Computed values

Compound  Space group  System  Theory  Remark  Result
Cr₂FePtZr₈  #21  -  optPBE-vdW  doubtful: it includes the strain energy of another functional's geometry  Zr₈Fe₃Pt–Zr₈Cr₃Pt mixing energy (C222 endmembers as reference) -0.837 meV atom⁻¹
Ba₄Bi₂S(110) surface  #12  8.9 Å film  HISS+SOC  -  electron affinity χ 2.00 eV
SnPt2S2Se4  P3m1  neutral Se vacancy (site 4 of 4), 36-atom cell  rVV10  -  D(E) averaged from about 0.4 eV below to about 0.4 eV above E_F 0.241 states/eV per atom
IrPtRh₂(112̄0) surface  #166  12.2 Å film  HSE06  -  theoretical band gap 0.00 eV
S₅Se₅Sn₃Zr₂  #1  substitutional P impurity at the S site (site 1 of 5), 1 in 10  rVV10  -  energy of substitution 1.66 eV
Ga₆LaNi₂Pt₂  #38  -  PBEsol  -  D(E) averaged from about 0.4 eV below to about 0.4 eV above E_F 0.386 states/eV per atom; isotropic shear modulus μ (Hill approximation) 50.84 GPa; Hill-averaged Young's modulus 135.7 GPa; highest Γ-point phonon frequency of the simulation cell 231.3 cm^-1; Poisson's ratio from the Hill-averaged bulk and shear moduli 0.334; polycrystalline longitudinal elastic wave velocity v_l 4.489 km/s
Mg₂Y  #141  -  HSE06  -  D(E) averaged from about 0.4 eV below to about 0.4 eV above E_F 0.696 states/eV per atom
δ-WN  P-6m2  Zr substituting for W, 1 in 18  r2SCAN  -  D(E) averaged from about 0.4 eV below to about 0.4 eV above E_F 0.484 states/eV per atom
Co₂CuNi₂(101̄0) surface  #164  8.5 Å film  r2SCAN  -  total magnetic moment per atom 1.02 μ_B/atom
Hf₁₂S₃Te  #1  -  HSE06  -  ΔE_f -0.64 eV per atom
CrPd₄(001) surface  #87  5.8 Å film  PBEsol  not the ground state  D(E) averaged from about 0.2 eV below to about 0.2 eV above E_F 1.326 states/eV per atom; spin polarization P close to the Fermi level 61.78 %; max. atomic spin moment m_s 3.241 μ_B
Ba₂IrO₆  #225  -  r2SCAN  -  lattice parameter a 8.171 angstrom; crystal density 6.854 g/cm3; average nearest-neighbor distance 2.094 angstrom; minimum interatomic distance 1.865 angstrom
Ga₃La₂NiPt₄  #115  neutral Ni-on-Pt antisite (site 3 of 3), 30-atom cell  HSE06  -  D(E) averaged from about 0.4 eV below to about 0.4 eV above E_F 0.425 states/eV per atom
As₂BaCdSr  #36  -  PBEsol  -  volume per atom 29.4 Å^3/atom
Y4ScSe4  I4/m  La substituting for Y, 1 in 16  PET-MAD-S 1.6 (machine-learned potential)  -  energy of substitution -0.05 eV
Cu₂Se₄SnTl₂  #42  neutral Sn-on-Se antisite (site 1 of 2), 36-atom cell, from the pure elements  r2SCAN  -  defect formation energy 1.94 eV